formula & symmetry & case & method & remark & result \\
\hline
MoP & P-6m2, no. 187 & - & RPBE & - & DOS within ~0.2 eV of EF 0.404 states/eV per atom; Fermi velocity averaged over the Fermi surface 6.029 10⁵ m/s \\
(11-20) NbTaC2 surface & P-6m2, no. 187 & 7.4 Å film & DFT (PBE) & - & DOS within ~0.2 eV of EF 0.538 states/eV per atom \\
NiCoSi2 & Pmc21, no. 26 & - & DFT (PBEsol) & - & DOS within ~0.2 eV of EF 0.336 states/eV per atom \\
(11-20) CoMn surface & P-6m2, no. 187 & 7.3 Å film & WC & doubtful & DOS within ~0.2 eV of EF 1.990 states/eV per atom \\
CrO2 & - & (001) film, about 7 Å thick, with Se for the outermost O & DFT (PBEsol) & - & DOS within ~0.2 eV of EF 0.516 states/eV per atom; spin polarisation near the Fermi level 79.74 %; largest on-site spin moment 2.630 Bohr magnetons \\
(110) NaCl-type HfC surface & - & 4.9 Å film & DFT (LDA) & - & DOS within ~0.2 eV of EF 0.485 states/eV per atom \\
(001) Hf4ScN5 surface & I4/m, no. 87 & 9.0 Å film & DFT (PBE) & - & DOS within ~0.2 eV of EF 0.309 states/eV per atom \\
(0001) hexagonal TaSi2 surface & - & 11.0 Å film & DFT (PBEsol) & - & DOS within ~0.2 eV of EF 0.736 states/eV per atom \\
(10-10) Mo3CP2 surface & R32, no. 155 & 4.7 Å film & DFT (PBEsol) & - & DOS within ~0.2 eV of EF 0.665 states/eV per atom \\
Ti3Pb & P63/mmc, no. 194 & - & rSCAN & - & DOS within ~0.2 eV of EF 0.983 states/eV per atom \\
SnCuAg & I4/mmm, no. 139 & - & DFT (PBEsol) & - & DOS within ~0.2 eV of EF 0.332 states/eV per atom \\
ZnCdO2 & P4/mmm & (110) surface, 4.6 Å film & PBEsol+D4 & doubtful & DOS within ~0.2 eV of EF 0.053 states/eV per atom \\